Crystal; Space group; Case; Theory; Remark; Result
Ba2CuO3; C2/m, no. 12; -; r2SCAN; -; volume per atom 17 Å3/atom
Zn2In3AlO8; R-3m, no. 166; substitutional Sn impurity at the In site (Sn_In), on 1 of 6 sublattice sites; r2SCAN; -; "lattice parameter a 6.242 Å; c-axis length 14.98 Å; mean distance between the dopant and its 6 nearest neighbours 2.094 Å; lattice volume change on a per-atom basis 1.186 %"
Nb9Pd26Ge; I4/mmm; -; r2SCAN; -; "lattice parameter a 11.70 Å; c-axis length 8.039 Å"
Ta5Rh4Pd; P4/mmm, no. 123; -; HSE03; -; average DOS within approximately ±0.2 eV of the Fermi level 0.661 states/eV per atom
Zr5Sc3Si; Fmm2, no. 42; -; MACE-MPA-0 (machine-learned potential); -; volume per atom 22 Å3/atom
Y2ZrSb3 (100); I4/mmm, no. 139; 8.5 Å thick film; LDA; doubtful: it includes the strain energy of another functional's geometry; surface energy 1.2 J m⁻²
Hg3Zn3Se2Te4; Cm; neutral Se-on-Te antisite (next to 3 Hg and 1 Zn), 36-atom cell, from the pure elements; r2SCAN+rVV10; -; energy of formation -0.3 eV
SrCa2Te3; Immm, no. 71; -; LDA; -; formation energy per atom -1.7 eV/atom
Sn4GeSi3; R3m; -; rMS-RPBEl; -; average DOS within approximately ±0.4 eV of the Fermi level 0.207 states/eV per atom
Au3Ag2In4 (11-20); P3m1, no. 156; 6.7 Å thick film; r2SCAN+D3(BJ); doubtful; average DOS within approximately ±0.2 eV of the Fermi level 0.439 states/eV per atom
WReS3Se; -; 2D slab; N12; -; average DOS within approximately ±0.4 eV of the Fermi level 0.412 states/eV per atom
LaO2 (100); P-1, no. 2; 8.8 Å thick film; HSE06; -; calculated Eg 0.0 eV
TiSnTaS6; Cm, no. 8; 2D slab, 2-layer-thick film; rVV10; -; cleavage energy 0.4 J m⁻²
BiScTe3; R3m, no. 160; 2D slab, 2-layer-thick film; GW (G0W0@r2SCAN); doubtful; calculated Eg 0.4 eV
Mg6ZnGa; C2/m, no. 12; neutral C interstitial (C_i), 32-atom simulation cell; SCAN+rVV10; -; average DOS within approximately ±0.4 eV of the Fermi level 0.366 states/eV per atom
MoSiC2; P1, no. 1; neutral antisite Si on the Mo sublattice (Si_Mo) (site 1 of 3), 24-atom simulation cell; PBEsol; doubtful: it relaxed to a cell whose proportions differ from the given one's by over 8%; average DOS within approximately ±0.4 eV of the Fermi level 0.379 states/eV per atom
Ca10LiIn; P-1, no. 2; -; PET-OMat-S (machine-learned potential); -; "transverse wave speed cT in a polycrystalline solid 2.124 km/s; ΘD (elastic) 209.3 K"
SrMg2H6; P4/mmm, no. 123; substitutional Sb impurity at the Mg site (Sb_Mg), on 1 of 8 sublattice sites; PBEsol+D3; doubtful: it includes the strain energy of another functional's geometry; energy of substitution 3.2 eV
Y6Si2AsTe3; P-1, no. 2; neutral Te vacancy defect (Vac_Te) (site 2 of 2), 36-atom simulation cell, with respect to the elemental phases; HSE06; doubtful: it includes the strain energy of another functional's geometry; energy of formation 4.2 eV
orthorhombic MnCoGe (010); -; 7.4 Å thick film; PBEsol; -; magnetic moment per atom 1.3 Bohr magnetons per atom
Cu6BiO8; Fm-3m, no. 225; neutral O self-interstitial (O_i), 30-atom simulation cell; LDA; -; average DOS within approximately ±0.4 eV of the Fermi level 0.606 states/eV per atom
W6Fe7; R-3m; -; PBEsol+SOC; doubtful; "average DOS within approximately ±0.4 eV of the Fermi level 1.149 states/eV per atom; max. atomic spin moment ms 0.886 μ_B; maximum absolute site-resolved orbital moment m_orb 0.131 μ_B"
MgHN (110); Ama2, no. 40; 3.5 Å thick film; LAK; doubtful: it includes the strain energy of another functional's geometry; surface energy 1.0 J m⁻²
ScRhPtIn (100); I-4m2, no. 119; 8.5 Å thick film; MACE-MPA-0 (machine-learned potential); -; surface energy 1.3 J m⁻²